Calculated properties

r2SCAN-D4//ωB97X-D3(BJ) predicts that the gas-phase dissociation WCl5(C2H4) → WCl5 + C2H4 (remark: not checked against measurements) has a bond dissociation energy at 0 K of 0.34 eV.

B2GP-PLYP-D3(BJ)//ωB97X-D3(BJ) predicts that the gas-phase dissociation Ta(SiMe3)Cl4 → TaCl4 + SiMe3 (remark: not checked against measurements) has a bond dissociation energy at 0 K of 2.29 eV.

r2SCAN-D4//ωB97X-D3(BJ) predicts that the gas-phase dissociation Fe(iPr-amd) → Fe + iPr-amd (iPr-amd: N,N'-diisopropylacetamidinato) (remark: not checked against measurements; a ground state's spin is unsure) has a bond dissociation energy at 0 K of 3.10 eV.

B2GP-PLYP-D3(BJ)//ωB97X-D3(BJ) gives the gas-phase dissociation In(OEt)3 → In(OEt)2 + OEt (remark: not checked against measurements; a structure keeps a stray imaginary mode) a bond dissociation energy at 0 K of 2.96 eV.

B2GP-PLYP-D3(BJ)//ωB97X-D3(BJ) gives bond breaking in a free PtF molecule to give neutral Pt and F atoms (remark: not checked against measurements; a ground state's spin is unsure) a bond dissociation energy at 0 K of 3.42 eV.

ωB97M-V//ωB97X-D3(BJ) gives the dissociation of AlFCl2 into AlCl2 and F in the gas phase (remark: not checked against measurements) a bond dissociation energy at 0 K of 6.62 eV.

PBE0-D3(BJ)//ωB97X-D3(BJ) predicts that the gas-phase dissociation W(vinyl)Cl5 → W(vinyl)Cl4 + Cl (remark: not checked against measurements) has a bond dissociation energy at 0 K of 1.94 eV.

B2GP-PLYP-D3(BJ)//ωB97X-D3(BJ) predicts that the gas-phase dissociation IrHCl2 → IrCl2 + H (remark: not checked against measurements) has a bond dissociation energy at 0 K of 2.68 eV.

ωB97M-V//ωB97X-D3(BJ) gives the gas-phase dissociation SnMeF3 → SnMeF2 + F (remark: not checked against measurements) a bond dissociation energy at 0 K of 4.86 eV.

B2GP-PLYP-D3(BJ)//ωB97X-D3(BJ) gives the gas-phase dissociation tBuCl → CH3CCl(CH2)CH3 + H (parent molecule: tert-butyl chloride) (remark: not checked against measurements) a bond dissociation energy at 0 K of 4.22 eV.

ωB97M-V//ωB97X-D3(BJ) predicts that the gas-phase dissociation ZnCl(OtBu) → ZnCl + OtBu (remark: not checked against measurements) has a bond dissociation energy at 0 K of 3.62 eV.

PBE0-D3(BJ)//ωB97X-D3(BJ) predicts that the gas-phase dissociation TaF5(C2H4) → TaF5 + C2H4 (remark: not checked against measurements) has a bond dissociation energy at 0 K of 0.40 eV.

CCSD(T)//ωB97X-D3(BJ) gives the gas-phase dissociation GaMeCl → GaMe + Cl (remark: not checked against measurements) a bond dissociation energy at 0 K of 2.85 eV.

ωB97M-V//ωB97X-D3(BJ) gives the gas-phase dissociation GaMe2(NHtBu) → GaMe2 + NHtBu (remark: not checked against measurements) a bond dissociation energy at 0 K of 3.69 eV.

B2GP-PLYP-D3(BJ)//ωB97X-D3(BJ) gives the dissociation of RuCl(CO)4 into Ru(CO)4 and Cl in the gas phase (remark: not checked against measurements) a bond dissociation energy at 0 K of 2.60 eV.

B2GP-PLYP-D3(BJ)//ωB97X-D3(BJ) predicts that the gas-phase dissociation TiCpMe → TiCp + CH3 (remark: not checked against measurements; a ground state's spin is unsure) has a bond dissociation energy at 0 K of 2.95 eV.